MN15-L run on orthorhombic Mg2TiGeN4 (Pmn2_1) finished: effective mass of electrons = 1.18 m₀
LMBJ run on monoclinic Zn3Sn2SiO9 (C2) finished: effective mass of electrons = 0.50 m₀
rVV10 run on monoclinic SnGeO3 (P2_1/c), sheet, 1 monolayer finished: effective mass of electrons = 0.76 m₀
r2SCAN+D3(BJ) run on trigonal GaAlSeS (P3m1) finished: effective mass of electrons = 0.53 m₀
r2SCAN+D3(BJ) run on tetragonal MgAg2SiS4 (I-42m) finished: effective mass of electrons = 0.26 m₀
r²SCAN run on monoclinic MgZnGeO4 (Cm) finished: effective mass of electrons = 0.32 m₀
r²SCAN run on monoclinic Cd3ZnS4 (Cm) finished: effective mass of electrons = 0.16 m₀
LDA run on tetragonal Ba2HfSe4 (I4/mmm) finished: effective mass of electrons = 0.20 m₀